{"compound": "bare rutile SnO2(110)", "system": "ordered monolayer of the sulfonic acid C18H38O3S (R-SO3H → RSO3* + H*, R = octadecyl, H* on a surface anion), 3.11 molecules per nm², 2 per cell", "method": "r2SCAN+rVV10 on rev-vdW-DF2 geometries", "remark": "not checked against measurements; sensitive to the slab's thickness", "ΔE_rxn per molecule (vs uncoated surface + gas, negative if favourable) [eV]": -4.47}
{"compound": "surface reaction MoO2Cl2(a) → MoO2Cl(a) + Cl(a) on the Si termination of Mo3Si(110) in the presence of 8.9 preadsorbed Si atoms per nm²", "system": "supercell area of 1.35 nm²", "method": "harmonic transition-state theory on r2SCAN+rVV10//rev-vdW-DF2", "remark": "the same calculation in rev-vdW-DF2 missed its lab check on clean surfaces' barriers; an adsorbed state may be short-lived; no saddle, as the path falls straight to the products; may be too fast, as any rise to the separated fragments isn't counted", "log10 of the forward rate constant in s⁻¹ at 200 °C": 10.7, "log10 of the forward rate constant in s⁻¹ at 300 °C": 11.0, "log10 of the forward rate constant in s⁻¹ at 400 °C": 11.1}